First-principles data

r2SCAN+rVV10 run on antipolar orthorhombic (Pbca) ZrO2 with Ni on 6.25% of the cation sites and compensating vacancies on 3.12% of the O sites, stress-free, one quasi-random Zr30Ni2O62 cell finished: volume per cation site = 33.54 Å³, net spin moment of the cell (from a start with parallel spins) = 4 μB
transition-state theory on rev-vdW-DF2//r2SCAN+rVV10 run on bare TiN(100) slab, reaction Ru(chd)(CO)3 → Ru(chd)(CO)2* + CO* (Ru(chd)(CO)3 = tricarbonyl(1,3-cyclohexadiene)ruthenium) at a full inhibitor layer of acetic acid (bound by AcOH → C2H3O2* + ½ H2; 5.6 per nm²), 1.78 nm² cell, gas at 10 Pa (remark: not checked against measurements; from a constrained structure, not a true saddle; its electronic state is in doubt; the final products' energy is unknown; with estimated vibrations) finished: log10 of the net rate per site in s⁻¹, ignoring competing reactions (150 °C) = -44.9, log10 of the net rate per site in s⁻¹, ignoring competing reactions (250 °C) = -36.9, log10 of the net rate per site in s⁻¹, ignoring competing reactions (350 °C) = -31.4
r2SCAN+rVV10 run on NH3 on W(110) with one threefold-hollow O per two surface W atoms in a (2×1) arrangement, coverage 0.88 per nm², intact finished: net Bader charge on the adsorbate = 0.13 e, work function change on adsorption = -0.83 eV
HSE06 ΔSCF on r2SCAN+rVV10 geometries run on gaseous triphenylbismuth (BiPh3), C atom (bonded to H and 2 C; the 3rd highest in binding energy of 3 such; one of 6 alike), isolated molecule (remark: its lab check passed, but lacked some of these elements) finished: core-level C 1s binding energy (from the vacuum level, calibrated to one measured line) = 289.74 eV, core-level C 1s binding-energy shift (relative to C bonded to 4 H in gaseous CH4) = -1.10 eV
r2SCAN+rVV10 run on hydrogenated amorphous silicon carbide (SiC:H) with 42% H (modelled as Si40C44H60), reaction Si-Si + HF → Si-F + H-Si of one molecule with one Si-Si bond, at one 2.4 Å bond picked as typical, with the attacked Si bonded to 1 H, 1 C and 2 Si, and the leaving Si to 3 C and 1 Si at angles of 89°, 111° and 119° to the bond, at the transition state (remark: the glass is a bond-switching model; other bonds change too; the highest of 2 saddles) finished: Bader charge of the attacked Si = 1.51 e, Bader charge of the leaving Si = 2.52 e, Bader charge of the molecule's F = -0.75 e, Bader charge of the transferred H = -0.34 e
PBEsol ΔSCF on HSE06 geometries run on SiO2 on Si3N4 (model 2), mean line of the regular N atoms inside the amorphous Si3N4 in a stack (remark: one small model of the interface) finished: core-level N 1s binding energy (from the valence band maximum of amorphous Si3N4, calibrated to one measured line) = 396.96 eV
scalar-relativistic r2SCAN run on isolated neutral Si–Se diatomic system, lowest electronic state found, head-on collision, by centre-of-mass energy (remark: not checked against measurements) finished: distance of closest approach (at 1000 eV) = 0.4942 Å, distance of closest approach (at 3000 eV) = 0.3249 Å
DFT-PBEsol run on polar orthorhombic (Pca21) ZrO2 with Er on 6.25% of the cation sites and compensating vacancies on 1.56% of the O sites, (111) film at -2% biaxial strain, one quasi-random Zr30Er2O63 cell (remark: not checked against measurements) finished: mean static permittivity (at fixed strain) = 25.5, static permittivity normal to the film (at fixed strain) = 26.1, mean optical permittivity = 5.43, static permittivity along the long axis a (at fixed strain) = 21.3, static permittivity along b (at fixed strain) = 26.5, static permittivity along the polar axis c (at fixed strain) = 28.8
RPBE + harmonic transition-state theory on rescaled rev-vdW-DF2 geometries and vibrations run on outward diffusion of H at the Si-terminated MnP-type RhSi(011) surface, axes b < a < c, 1.3 H atoms/nm², from its most stable site up to 2.15 Å deep to that on the surface, no tunneling (remark: not checked against measurements) finished: log10 of the rate constant in s⁻¹ (200 °C) = 10.4, log10 of the rate constant in s⁻¹ (300 °C) = 10.9, log10 of the rate constant in s⁻¹ (400 °C) = 11.3
ωB97M-V//ωB97X-D3(BJ) run on gas-phase dissociative electron attachment e⁻ + Zn(SMe)2 → Zn(SMe)⁻ + SMe (remark: not checked against measurements) finished: thermochemical threshold energy at 0 K = 1.61 eV
DFT-r2SCAN run on CoSi2 (Fm-3m), fluorite-type structure, in compression along [110], other stresses relaxed (remark: past the first instability in r2SCAN) finished: distance between the Si-Si neighbours that the load stretches most (at 14% compressive strain) = 3.244 Å, distance between the Si-Si neighbours that the load stretches most (at 16% compressive strain) = 3.302 Å, distance between the Si-Si neighbours that the load stretches most (at 18% compressive strain) = 3.365 Å, distance between the Si-Si neighbours that the load stretches most (at 20% compressive strain) = 3.418 Å, distance between the Si-Si neighbours that the load stretches most (at 21% compressive strain) = 3.448 Å, distance between the Si-Si neighbours that the load stretches most (at 22% compressive strain) = 3.480 Å
transition-state theory on HSE06-D3(BJ)//r2SCAN+rVV10 run on amorphous Si3N4, surface groups: 4.3 NH2/nm² + 4.3 NH/nm², reaction N-H* + HfCp(NMe2)3 → N-Hf(C5H5)(NMe2)2* + HNMe2 (HfCp(NMe2)3 = (cyclopentadienyl)tris(dimethylamido)hafnium) at a full inhibitor layer of benzotriazole (bound by benzotriazole + NH2* → C6H4N3* + NH3; 3.4 per nm²), less one molecule per cell,, 1.16 nm² cell, gas at 10 Pa (remark: not checked against measurements; its edge-sharing tetrahedra may be unusually reactive; one patch of a glass that a learned potential made; the slab has a lower form; with estimated vibrations) finished: log10 of the net rate per site in s⁻¹, ignoring competing reactions (150 °C) = -15.3, log10 of the net rate per site in s⁻¹, ignoring competing reactions (250 °C) = -13.6, log10 of the net rate per site in s⁻¹, ignoring competing reactions (350 °C) = -12.4
r2SCAN with HSE06 band edges run on zinc-blende ZnSe (F-43m), N on Se's site (remark: this method missed its lab check) finished: highest stable charge = 0.00 e, lowest stable charge = -1 e
ωB97M-V//ωB97X-D3(BJ) run on gaseous OsCl4, name: osmium tetrachloride finished: Os 5d share of the extra electron's orbital in the relaxed anion = 81 %, Os 6s share of the extra electron's orbital in the relaxed anion = 17 %, root-mean-square radius of the extra electron's orbital in the relaxed anion = 1.3 Å
HSE06+D3(BJ) run on an O dangling bond (backed by one Hf) near the interface of amorphous HfO2 on monolayer MoS2, 2.0 Å into the amorphous HfO2 from interface 1 (remark: one site in one model; this method missed its lab check) finished: effective correlation energy U (charge 0) = -0.09 eV
a collision-limit estimate on r2SCAN-D4//PBE0-D3(BJ) run on gas-phase reaction Ni(mmp)2 → Ni(mmp) + mmp, mmp: 1-methoxy-2-methyl-2-propoxo (remark: not checked against measurements) finished: log10 of an upper bound on the high-pressure rate constant in s⁻¹ (200 °C) = -25.0, log10 of an upper bound on the high-pressure rate constant in s⁻¹ (300 °C) = -16.9, log10 of an upper bound on the high-pressure rate constant in s⁻¹ (400 °C) = -11.3
CCSD(T)//ωB97X-D3(BJ) run on dissociative electron attachment to gas-phase MnOBr yielding MnO⁻ + Br (remark: not checked against measurements; spin-contaminated) finished: thermochemical threshold energy at 0 K = 1.74 eV
DFT-HSE06 run on zinc-blende GaAs (F-43m), N on As's site next to a vacancy of As, charge 0, spin 1/2, about C1 symmetry, nucleus: Ga with 1 N at 2.07 Å and 2 As at 2.56 Å, with the most spin (remark: this charge is never the stable one) finished: net spin on the atom (in its Voronoi cell) = 0.408 electrons, net s spin on the atom (in its PAW sphere) = 0.148 electrons, net p spin on the atom (in its PAW sphere) = 0.146 electrons, net d spin on the atom (in its PAW sphere) = 0.006 electrons
harmonic transition-state theory on RPBE//rev-vdW-DF2 run on the reaction Mo(CH3C(CH2)(CH3)N)* → Mo* + CH3C(CH2)(CH3)N* on Mo(111) finished: log10 of the forward rate constant in s⁻¹ (200 °C) = 4.1, log10 of the forward rate constant in s⁻¹ (300 °C) = 5.7, log10 of the forward rate constant in s⁻¹ (400 °C) = 6.8, log10 of the backward rate constant in s⁻¹ (300 °C, per site at unit coverages) = 8.8
rev-vdW-DF2 run on ring opening of adsorbed cyclo[C(CHC)CHCHCHCH] to CHCHC(CHC)CHCH* on Ni(111) (remark: not checked against measurements) finished: reaction energy (each species adsorbed separately) = 0.70 eV
rev-vdW-DF2 run on the reaction Al(C2H5)F* → AlF* + C2H5* on Al-terminated RuAl(100) (remark: this method missed its lab check) finished: activation barrier from the adsorbed reactant = 0.52 eV
a collision-limit estimate on PBE0-D3(BJ) run on gas-phase reaction Pd(iPr-fmd)2 → Pd(iPr-fmd) + iPr-fmd, iPr-fmd: N,N'-diisopropylformamidinato (remark: not checked against measurements) finished: log10 of an upper bound on the high-pressure rate constant in s⁻¹ (200 °C) = -13.0, log10 of an upper bound on the high-pressure rate constant in s⁻¹ (300 °C) = -6.9, log10 of an upper bound on the high-pressure rate constant in s⁻¹ (400 °C) = -2.6
ωB97X-D3(BJ) run on gaseous NiOCl, name: chlorooxonickel finished: Ni-O distance = 1.634 Å, Ni-Cl distance = 2.097 Å, Cl-Ni-O angle = 180 degrees
DFT-r2SCAN run on fluorine incorporated in place of oxygen in an amorphous oxide of In, Ga and Zn in the atomic ratio 4:1:1, at an O site originally bonded to Ga at 2.07 Å, In at 2.18 Å, In at 2.19 Å, In at 2.20 Å (remark: a learned potential made the glass; not checked against measurements; one site in one model; in a larger cell the conduction band may take its electrons) finished: transition level below conduction band (+1/-1) = -1.91 eV